Formula	Case	Theory	Remark	C_Q(¹¹⁵In) [MHz]
amorphous In-Zn oxide (In:Zn = 5:1)	In atom (bonded to 5 O; 2.65 Å from the defect) at interstitial H (charge -1; as a hydroxyl; nearest metals Zn at 2.2 Å, In at 2.4 Å, In at 2.5 Å, In at 2.7 Å and In at 3.1 Å)	LAK on r²SCAN geometries	such values missed their lab check, which had only other elements; a learned potential made the glass; the structure isn't a minimum in HSE06; it may ionize in a larger cell; metals trap two of the electrons, and in HSE06 such forms are almost never as stable as charge +1; includes a lasting rearrangement of the glass	209